DFT results

| Formula | Case | Theory | Calculated band gap [eV] |
|---|---|---|---|
| MgZn2Te3 | slab cut parallel to the (100) plane, about 11 Å thick ({110} on the underlying cubic axes) | LDA | 2.1 |